Simulation summary

Formula & System & Functional & Remark & Core-level Al 2p3/2 binding-energy shift (relative to the substrate's own line) [eV] \\
\hline
pristine α-Al₂O₃(0001) & surface Al atom (bonded to 3 O, and to Cl of the adsorbate; 0.5 Å above the adsorbate-free surface's top heavy atom) beside reacted SiCl4 (split into Cl3Si (on Al and O) and Cl (on Al)), adsorption density 0.73 nm⁻² & PBEsol ΔSCF on r2SCAN+rVV10 geometries & its lab check passed, but had no case like this; other products may be lower & -0.72 \\